Simulation summary

Crystal & Case & Theory & Result \\
\hline
gas-phase protolysis CoCp(CO)2 + HI → CoI(CO)2 + CpH & - & ωB97X-D3(BJ) & S(TS) − S(separated reactants) at 298 K and 1 bar on the singlet spin surface -153.8 J/(mol K); zero-point energy of the singlet transition state relative to the separated reactants 1.4 kJ/mol \\
the gas-phase abstraction Ru(cymene)(chd) + OH → Ru(cyclo[C(C(CH3)2)CHCHC(CH3)CHCH])(chd) + H2O & chd: 1,3-cyclohexadiene, cymene: p-cymene & ωB97X-D3(BJ) & ΔS‡(298 K, 1 bar) relative to separated reactants on the doublet surface -145.7 J/(mol K); zero-point energy correction to the activation enthalpy from separated reactants (doublet pathway) -3.2 kJ/mol \\